* amorphous SiO2 with 4.1 OH per nm², reaction (O)2Sn(NMe2)2* + H2O → (O)2Sn(NMe2)(OH)* + HNMe2 (co-reactant's ligand exchange; following O-H* + Sn(NMe2)4 → O-Sn(NMe2)3* + HNMe2 and then O-H* + O-Sn(NMe2)3* → (O)2Sn(NMe2)2* + HNMe2; the grafted Sn is bonded to two O of the surface), 1.45 nm² cell: r2SCAN+rVV10 (remark: one patch of a glass that a learned potential made) TS bond length of the new Sn-O bond 2.33 Å, TS bond length of the new H-O bond 1.73 Å, TS bond length of the new H-N bond 1.40 Å, interatomic O-H distance at the TS for the shorter of two bonds that break 0.99 Å, transition-state O-H bond length, longer of the two bonds broken 1.11 Å, saddle-point distance R(Sn···N) of the bond broken in the reaction 2.11 Å